DFT results

Task: estimate the rev-vdW-DF2 result for the band of the bend of SiH bonded to three C (10 modes per cell) at the reacting site before the step Si-H* + MoO2Cl2 → Si-MoO2Cl* + HCl on 4H-SiC(0001):H (1 H per top Si) (1.0 nm² supercell) (remark: not checked against measurements).
Answer: infrared intensity per cell for polarization perpendicular to the surface 0.0 km/mol

Q: What does LDA give for charge-compensated Sc-doped tetragonal Hf0.5Zr0.5O2 (P42/nmc) with Sc on 12.5% of cation sites and vacancies on 3.12% of O sites (stress-free, Hf14Zr14Sc4O62 SQS supercell, one configuration) (remark: not checked against measurements)?
A: The direction-averaged optical permittivity is 5.34.

Task: estimate the PBE0-D3(BJ)//ωB97X-D3(BJ) result for F atom elimination from CH3CHF upon gas-phase electron capture to leave the CH3CH⁻ anion (parent molecule: 1-fluoroethyl radical) (remark: not checked against measurements).
Answer: minimum energy thermochemically required for the reaction at 0 K 4.94 eV

Task: estimate the HSE06 ΔSCF on r2SCAN+rVV10 geometries result for a Si atom (bonded to 3 H and N) of intact adsorbed SiH3(NMe2) on bare Si(100) p(2×2) surface with tilted dimers (coverage 0.85 × 10¹⁴ cm⁻²) (remark: its lab check passed, but had no case like this; at best metastable, as a reacted form is lower).
Answer: Si 2p3/2 core-level binding energy (CLBE, from the surface's pre-adsorption vacuum level, aligned to one measured peak) 106.32 eV and Si 2p3/2 binding energy shift relative to the substrate peak 2.03 eV

Q: What does r2SCAN give for a Zn atom (bonded to 4 O; to 5 O without the defect; 2.27 Å from the defect) at an O vacancy holding one H (charge +1; as H on metal; the missing O was bonded to 4 Zn; nearest metals Zn at 1.8 Å, Zn at 1.8 Å, Zn at 2.4 Å, Zn at 2.9 Å and Zn at 3.1 Å) in non-crystalline In-Zn oxide of metal composition In:Zn = 1:5 (remark: not checked against measurements; a learned potential made the glass; without the cell's charged background, about 0.2 eV higher per unit of positive charge; with the core hole its sign may differ)?
A: The Zn 1s binding energy shift in the initial-state approximation, relative to the Zn mean in the pristine film is 0.12 eV and the defect-induced initial-state shift in the Zn 1s binding energy of the same atom is 0.34 eV.

Q: What does RPBE give for interfacial F in the Ir(111)/Si3N4(0001) coincidence interface (beta polymorph of Si3N4) (A = 1.60 nm² per solute, coincidence lattice of 25:3 surface meshes, azimuthal rotation 30°, Si3N4 strained by 3.2% and 3.2%) (remark: not checked against measurements; an idealized interface, with no sites tried inside the Si3N4)?
A: The energy change on moving the solute from a substitutional site in bulk Ir to the most stable segregation site is -3.91 eV.

Q: What does r2SCAN-D4//ωB97X-D3(BJ) give for the gas-phase dissociation AlMe(PH3) → AlMe + PH3 (remark: not checked against measurements)?
A: The dissociation energy at 0 K is 0.15 eV.

Task: estimate the RPBE//rev-vdW-DF2 result for Mo(CO)6/Mo(110) (remark: the same calculation in rev-vdW-DF2 missed its lab check).
Answer: chemisorption or physisorption energy (negative if bound) -2.05 eV and formation energy relative to Mo(s), CH4(g), H2O(g) and H2(g) 9.71 eV

Task: estimate the r2SCAN+rVV10 result for hydroxylated bixbyite Y2O3(111) (3.1 bridging OH per nm²) with adsorbed BCl3 (non-dissociative adsorption, θ = 0.52 nm⁻²).
Answer: deformation energy of the surface 1.02 eV, adsorbate contribution to the deformation energy 2.72 eV, interaction term of the adsorption energy, with adsorbate and surface in their deformed geometries -7.27 eV, Ec^nl contribution to E_ads -0.37 eV, adsorption-induced change in zero-point energy 0.02 eV and highest harmonic wavenumber of the adsorbate 1166 1/cm

Q: What does rev-vdW-DF2 give for C14 TiZn2 (P63/mmc)?
A: The shortest Ti-Ti interatomic distance is 2.942 Å, the minimum Ti-Zn distance is 2.922 Å and the shortest Zn-Zn interatomic distance is 2.441 Å.

Q: What does PBE0-D3(BJ)//ωB97X-D3(BJ) give for the gas-phase dissociative electron attachment e⁻ + SiEt(NMe2)2 → Si(NMe2)2 + C2H5⁻ (remark: not checked against measurements)?
A: The minimum energy thermochemically required for the reaction at 0 K is 2.05 eV.

Q: What does rev-vdW-DF2//r2SCAN+rVV10 give for initially bare diamond(100), with symmetric dimers (2×1), after adsorbing 2.0 F per nm² (1.01 nm² cell) (remark: r2SCAN+rVV10 missed its lab check on level shifts; r2SCAN+rVV10's magnetism here may be an artefact)?
A: The ΔE_vac vs. the unmodified surface (referenced to the potential deep in the slab) is 0.24 eV.

Q: What does ωB97M-V//r2SCAN+rVV10 give for H2O adsorbed on germanium (100)-(2×1) with one OH and one H on every dimer, the OH groups lined up on the same side of the row (non-dissociative adsorption, θ = 0.78 nm⁻²) (remark: not checked against measurements)?
A: The E_slab+ads − E_slab − E_ads,free is -0.67 eV.

Q: What does B2GP-PLYP-D3(BJ)//ωB97X-D3(BJ) give for the gas-phase electron-impact dissociative ionization e + ZrCl3(OSiH3) → ZrCl2(OSiH3)⁺ + Cl + 2e (remark: not checked against measurements)?
A: The minimum energy thermochemically required for the reaction at 0 K is 12.28 eV.

Q: What does HSE06 on r2SCAN+rVV10 geometries give for orthorhombic Pca2_1 HfO2 with La and Al on 3.12% and 3.12% of the cation sites and compensating V_O on 1.56% of the O sites (fully relaxed, one Hf30LaAlO63 SQS, uniform switching through the tetragonal P4_2/nmc structure) (remark: not checked against measurements; the tetragonal structure is distorted)?
A: The activation barrier for ferroelectric switching is 44.7 meV per formula unit.

Q: What does binary-encounter-Bethe (BEB) theory on Hartree-Fock orbitals with an ωB97M-V threshold give for gaseous SFBr (name: bromofluorosulfur) (remark: not checked against measurements)?
A: The kiz (Maxwellian, Te = 2 eV) is 2.2e-16 m³/s, the kiz (Maxwellian, Te = 3 eV) is 1.7e-15 m³/s, the kiz (Maxwellian, Te = 5 eV) is 1.1e-14 m³/s and the kiz (Maxwellian, Te = 10 eV) is 5.5e-14 m³/s.

Task: estimate the HISS result for S on O's site in alpha-quartz SiO2 (P3221) (net spin 0 μB at charge +2 and 1 μB at charge +1) (remark: it has rearranged away from the named sites; the same atoms are lower as another defect; this method missed its lab check).
Answer: trap level Et − Ev (+2/+1) 0.66 eV and trap depth Ec − Et (+2/+1) 8.32 eV

Task: estimate the PBEsol result for wurtzite-type AlN with scandium on 50% of the cation sites, segregated to every second (0001) plane (relaxed lattice, Al24Sc24N48 simulation cell).
Answer: static relative permittivity εr normal to c at constant strain 11.11 and ε33^S (static) 13.40

Q: What does PBEsol on rescaled r2SCAN geometries give for the Mo_Al + N_i defect complex in Al (aluminum) (Fm-3m) (108-site supercell, pair distance 2.12 Å, no shared host neighbors, N coordinated to 3 Al) (remark: not checked against measurements; takes r2SCAN's k-mesh correction, which is too large for this functional; the interaction reaches far, so further shells and periodic images may matter)?
A: The pair binding energy (positive when binding is favorable) is -0.689 eV.

Q: What does HSE06-D3(BJ)//r2SCAN+rVV10 give for the reaction N-H* + Hf(OtBu)4 → N-Hf(OtBu)3* + tBuOH (Hf(OtBu)4 = tetrakis(tert-butoxo)hafnium) at a full inhibitor layer of acetic acid (bound by AcOH + NH2* → C2H3O2* + NH3; 4.3 per nm²) on amorphous Si3N4 with 4.3 NH2 and 4.3 NH per nm² (1.16 nm² cell) (remark: not checked against measurements; crowded by its periodic images; from a constrained structure, not a true saddle; its edge-sharing tetrahedra may be unusually reactive; one patch of a glass that a learned potential made; the slab has a lower form)?
A: The activation barrier from the adsorbed state is 2.82 eV.

Q: What does optB88-vdW//rev-vdW-DF2 give for the IrH(PF3)* → Ir(PF3)* + H* step on the Si-terminated IrSi(011) slab (axes b < a < c) (remark: the same calculation in rev-vdW-DF2 missed its lab check)?
A: The energy barrier for the surface reaction from the adsorbed initial state is 0.91 eV.

Q: What does rev-vdW-DF2 give for SiClOCH3_ads → SiOCH3_ads + Cl_ads on silicon-terminated NbSi2(10-12)?
A: The length of the breaking Si-Cl bond in the transition state is 2.54 Å, the TS imaginary mode frequency with a frozen slab (absolute value) is 87 1/cm, the total net Bader charge of the adsorbed species in the TS geometry is -0.44 e and the ΔZPE‡ (forward) is -0.03 eV.

Task: estimate the r2SCAN with semicore states result for an O atom (bonded to 1 Ga and 3 Zn at 1.88 to 2.11 Å) in non-crystalline Ga-Zn oxide of metal composition Ga:Zn = 1:5 (defect-free, melt-quenched sample 2) (remark: such values missed their lab check; a learned potential made the glass).
Answer: ¹⁷O C_Q 2.33 MHz

Q: What does RPBE on rescaled r2SCAN geometries give for an interstitial B atom (B_i) in Ru (ruthenium metal) (P6_3/mmc) (ground-state site, B–Ru coordination number 6, boron uptake from B2H6 with H2 evolution) (remark: the same calculation in r2SCAN missed its lab check on heats of solution)?
A: The solution energy without ZPE correction is 0.96 eV and the impurity solution energy after r2SCAN zero-point correction is 0.66 eV.

Q: What does ωB97X-D3(BJ) give for gaseous AlH2Cl⁻ (doublet, anion of: chlorodihydridoaluminium)?
A: The vibrational zero-point energy is 0.354 eV.

Task: estimate the rev-vdW-DF2 result for RhHF5* + H* -> RhF5* + H2* on Rh (111) (remark: this method missed its lab check; only an estimate, as no saddle converged).
Answer: energy barrier measured from the isolated adsorbed reactants 0.57 eV

Task: estimate the PBEsol result for Al-doped polar orthorhombic HfO2 (Pca2₁) with Al on 12.5% of cation sites and charge-compensating vacancies on 3.12% of O sites (coherently strained (111) film, -2% biaxial, disorder represented by one Hf28Al4O62 quasirandom cell, single ferroelectric domain, 1-axis long, 3-axis parallel to the fluorite-referenced polarization) (remark: not checked against measurements; a more distorted form of the stress-free polar phase is lower).
Answer: elastic stiffness C11 254 GPa, elastic stiffness C22 343 GPa, elastic stiffness C33 327 GPa, elastic stiffness C23 98 GPa, elastic stiffness C13 55 GPa and elastic stiffness C12 95 GPa

Task: estimate the ωB97X-D3(BJ) result for the reactant complex of the gas-phase reaction Hf(CH3O)(MeCp)2(CH3) + B(OH)(OSiH3)2 → Hf(OB(OSiH3)2)(MeCp)2(CH3) + CH3OH (singlet; second reactant: a molecular model of boron's hydroxyl; surface modeled: silica).
Answer: H-O internuclear distance for the bond formed in going from reactants to products 1.73 Å and Mayer bond order of the H–O bond formed in the reaction 0.10

Q: What does a collision-limit estimate on r2SCAN-D4//PBE0-D3(BJ) give for the gas-phase reaction B(nBu)Cl2 → BCl2 + nBu (remark: not checked against measurements)?
A: The log10 of the upper-bound first-order rate constant (s⁻¹) in the high-pressure limit at 200 °C is -23.5, the log10 of the upper-bound first-order rate constant (s⁻¹) in the high-pressure limit at 300 °C is -15.9 and the log10 of the upper-bound first-order rate constant (s⁻¹) in the high-pressure limit at 400 °C is -10.6.

Task: estimate the ωB97X-D3(BJ) result for gaseous SbHCl⁺ (singlet, cation of: chlorohydridoantimony).
Answer: antimony–hydrogen distance 1.704 Å, antimony–chlorine distance 2.234 Å and Cl–Sb–H angle 94 deg

Q: What does B2GP-PLYP-D3(BJ)//ωB97X-D3(BJ) give for gaseous SnCl2(OMe2) (name: dichloro(dimethyl ether)tin) (remark: not checked against measurements)?
A: The vertical ionization potential is 9.27 eV, the adiabatic ionization potential is 8.75 eV, the electron affinity (adiabatic, anion in loosely held pieces) is 1.03 eV and the negative-ion vertical detachment energy (ion made up of loosely held fragments) is 1.88 eV.

Task: estimate the LDA result for perovskite CaTiO3 with 5 Hf for Ti in 8 formula units (one quasi-random cell, stress-free, space group P1, pseudocubic axes a ≤ b ≤ c) (remark: the same calculation in r2SCAN+rVV10 missed its lab check; the cell is polar, so this may be a frozen ferroelectric's response).
Answer: frequency of the soft mode polarized along a 93 1/cm, frequency of the soft mode polarized along b 193 1/cm, soft TO mode frequency for E ∥ c 122 1/cm, soft-mode share of the a-axis lattice permittivity 0.12, Δε_soft/ε_ion along b 0.13 and soft-mode fraction of the ionic dielectric constant along c 0.08